DFT results

crystal	symmetry	theory	remark	mixing energy relative to SrTiO3 and BaTiO3 in the I4/mcm structure [meV/atom]
BST 50/50 (BaSrTi2O6)	Fm-3m, #225	CHGNet 0.3.0 (machine-learned potential)	doubtful: the cell and its end members may not have kept one structure	2.334